Calculated properties

## rhombohedral Cd<sub>4</sub>HgSTe<sub>4</sub> (R3m)
r2SCAN results
hole mass (harmonic mean over directions): 0.122 m_e
shear modulus (Hill average): 14.24 GPa
Young's modulus (Hill average): 38.44 GPa
elastic constant C11: 65.48 GPa
elastic constant C12: 32.60 GPa

## triclinic C<sub>4</sub>H<sub>8</sub>N<sub>10</sub>O<sub>8</sub> (P-1)
r2SCAN+D4 results
remark: doubtful
hole mass (harmonic mean over directions): 6.868 m_e

## monoclinic C<sub>15</sub>H<sub>7</sub>Cl<sub>2</sub>N<sub>4</sub>O<sub>2</sub> (P2<sub>1</sub>/c)
LDA results
hole mass (harmonic mean over directions): 1.267 m_e

## triclinic Mg<sub>2</sub>O<sub>7</sub>V<sub>2</sub> (P-1), +1% uniaxial strain along [010], other dimensions held
r2SCAN results
remark: doubtful
hole mass (harmonic mean over directions): 2.631 m_e

## hexagonal CCdFKO<sub>3</sub> (P-6m2), at 3 GPa
PBEsol results
remark: doubtful
hole mass (harmonic mean over directions): 6.574 m_e

## monoclinic C<sub>3</sub>N<sub>6</sub>Y<sub>2</sub> (C2/m), -1.2% biaxial strain in the (001) plane
r2SCAN results
remark: doubtful
hole mass (harmonic mean over directions): 1.563 m_e

## Ca2AsI (P3m1), +2.25% shear strain between [0001] and [1-100]
PBEsol results
remark: doubtful
hole mass (harmonic mean over directions): 1.001 m_e

## monoclinic C<sub>6</sub>H<sub>3</sub>Cl<sub>3</sub> (C2/c), at 4 GPa
r2SCAN+rVV10 results
hole mass (harmonic mean over directions): 1.355 m_e

## orthorhombic Br<sub>3</sub>C<sub>2</sub>N (Cmc2<sub>1</sub>), at 3 GPa
LDA results
hole mass (harmonic mean over directions): 0.965 m_e

## monoclinic O<sub>8</sub>P<sub>2</sub>RbTa (C2/m)
SCAN results
remark: doubtful
hole mass (harmonic mean over directions): 3.505 m_e

## monoclinic C<sub>4</sub>H<sub>3</sub>As<sub>3</sub> (Pc)
r2SCAN+D4 results
remark: doubtful
hole mass (harmonic mean over directions): 2.962 m_e

## rhombohedral I<sub>2</sub>La<sub>2</sub>Pb (R-3m), +0.5% biaxial strain in the (001) plane
r2SCAN+D3(BJ) results
hole mass (harmonic mean over directions): 0.661 m_e
median energy of the optical transitions: 2.028 eV
energy relative to the unstrained cell: 0.356 meV/atom
mean in-plane stress, positive in tension: 0.311 GPa

## tetragonal Ga<sub>2</sub>Se<sub>2</sub>Te (I4<sub>1</sub>md), +1.5% biaxial strain in the (001) plane, other dimensions held
PBEsol results
hole mass (harmonic mean over directions): 0.403 m_e
energy relative to the unstrained cell: 2.180 meV/atom
mean in-plane stress, positive in tension: 0.924 GPa

## monoclinic F<sub>2</sub>O<sub>9</sub>Pb<sub>2</sub>Ti<sub>4</sub> (C2/m), -1% biaxial strain in the (010) plane
r2SCAN results
hole mass (harmonic mean over directions): 1.826 m_e
energy relative to the unstrained cell: 1.819 meV/atom
mean in-plane stress, positive in tension: -1.996 GPa

## NaAu3ZrTe4 (P-42m), -1.2% biaxial strain in the (100) plane
r2SCAN results
hole mass (harmonic mean over directions): 0.562 m_e
energy relative to the unstrained cell: 1.686 meV/atom
mean in-plane stress, positive in tension: -0.742 GPa

## In2Ga5As7 (R3m)
r2SCAN results
remark: doubtful: the gap is so narrow that the bands may be inverted
hole mass (harmonic mean over directions): 0.095 m_e

## tetragonal CSe<sub>2</sub> (P4<sub>2</sub>/mnm), at 2 GPa
r2SCAN results
remark: doubtful
hole mass (harmonic mean over directions): 0.646 m_e

## orthorhombic ordered Sc<sub>0.5</sub>Al<sub>0.5</sub>N (Pca2<sub>1</sub>)
PBEsol results
hole mass (harmonic mean over directions): 0.543 m_e

## hexagonal NiO<sub>3</sub>Sr (P6<sub>3</sub>mc), -0.75% biaxial strain in the (11-20) plane
r2SCAN results
remark: doubtful
hole mass (harmonic mean over directions): 4.053 m_e

## trigonal CdPbS<sub>2</sub> (P3m1), at 1 GPa
PBEsol results
remark: doubtful
hole mass (harmonic mean over directions): 0.713 m_e

## monoclinic GaInO<sub>8</sub>Ta<sub>2</sub> (Cm)
PBEsol results
hole mass (harmonic mean over directions): 2.905 m_e

## β-NaFeO2-type MgN<sub>2</sub>Si
WC results
hole mass (harmonic mean over directions): 1.398 m_e

## orthorhombic O<sub>4</sub>Pb<sub>2</sub>Sn (Pnma)
PBEsol results
hole mass (harmonic mean over directions): 2.115 m_e

## orthorhombic BrClSr (Cmmm)
PBEsol results
hole mass (harmonic mean over directions): 2.532 m_e

## tetragonal ordered Al<sub>0.8</sub>Ga<sub>0.2</sub>As (I-4)
PBEsol+D3 results
hole mass (harmonic mean over directions): 0.209 m_e

## GeBiSbTe4, nanosheet
PBEsol results
hole mass (harmonic mean over directions): 0.325 m_e

## Na2CaSiSe4 (I-42m)
MVS results
hole mass (harmonic mean over directions): 0.930 m_e

## monoclinic C<sub>3</sub>H<sub>5</sub>AuClN (P2<sub>1</sub>/m)
r2SCAN+rVV10 results
hole mass (harmonic mean over directions): 4.038 m_e

## epsilon-I<sub>4</sub>Te, +0.75% uniaxial strain along [001]
LDA results
remark: doubtful
hole mass (harmonic mean over directions): 1.633 m_e

## orthorhombic H<sub>2</sub>SnSr<sub>3</sub> (Cmcm)
r2SCAN results
hole mass (harmonic mean over directions): 0.568 m_e

## triclinic C<sub>16</sub>H<sub>10</sub>ZnN<sub>4</sub>O<sub>2</sub> (P-1), +2.4% uniaxial strain along [100]
rVV10 results
remark: doubtful: the cell isn't fully relaxed
hole mass (harmonic mean over directions): 2.941 m_e
energy relative to the unstrained cell: 0.072 meV/atom
uniaxial stress, positive in tension: 0.086 GPa

## rhombohedral At<sub>2</sub>ClLa (R3m), +3% biaxial strain in the (0001) plane
TASK results
hole mass (harmonic mean over directions): 0.654 m_e